Calculations on Y2Sc2Si3 [P-6m2] with r2SCAN+SOC yield a near-Fermi-level density of states (DOS, window half-width ≈ 0.4 eV) of 0.454 states/eV per atom. With DFT (LDA), we obtain for VSn2S3Se3 [Cm] a near-Fermi-level density of states (DOS, window half-width ≈ 0.2 eV) of 0.368 states/eV per atom, a spin polarisation in the vicinity of the Fermi level of 31.99 % and a largest on-site spin moment of 0.701 Bohr magnetons. Calculations on the Cu_Au defect (2-fold site) in Au2P3 [C2/m] (1 in every 12 substituted) with revPBE+D3(BJ) (remark: doubtful: it includes the strain energy of another functional's geometry) yield a substitution energy of 0.25 eV. Calculations on the (11-20) surface of wurtzite AgBr [P63mc] (17.4 Å film) with DFT (LDA) yield a computed minimum direct energy gap of 1.172 eV. Experiment gives bulk AgBr (phase not stated) a smallest direct gap of 4.44 eV (4.2 K, exciton peak plus binding energy, optical absorption). Calculations on a neutral Se vacancy in 2H-WSe2 [P63/mmc] (under +0.8% of biaxial strain in the (0001) plane, 24-atom cell, Se-rich) with SCAN (remark: doubtful: it includes the strain energy of another functional's geometry) yield an E_f of 3.13 eV. With optB88-vdW, we obtain for a sheet of LaNbN2Cl2 [R3m] (1L) (remark: doubtful: it includes the strain energy of another functional's geometry) an E_f of -1.76 eV atom⁻¹. Calculations on the (010) surface of Pt2Mo-type VNi2 [Immm] (8.8 Å film) with optB86b-vdW yield a WF of 4.71 eV. Calculations on a neutral Sb vacancy (site 4 of 6) in GaAl5Sb6 [Cm] (36-atom cell) with DFT-PBEsol yield an average displacement of first-nearest-neighbor atoms away from the defect site of -0.416 Å and a largest displacement magnitude among host-lattice atoms of 0.862 Å. With DFT-r2SCAN, we obtain for Mo3Al8 [C2/m] a lattice parameter along the a axis of 9.171 Å, a b of 3.631 Å and a c of 10.03 Å. Calculations on the (11-20) surface plane of LiBiO3 (lithium bismuthate) [R-3c] (8.2 Å thick film) with DFT-r2SCAN yield an electron affinity (EA) of 7.19 eV. With DFT-PBE, we obtain for GeSiO4 [C2] (remark: doubtful) a directional harmonic mean hole mass ⟨1/m_h*⟩⁻¹ of 2.766 m0. With AM05, we obtain for the (110) surface plane of rutile germania [P42/mnm] (12.5 Å thick film) (remark: doubtful: it includes the strain energy of another functional's geometry) a surface energy γ of 0.91 J/m^2.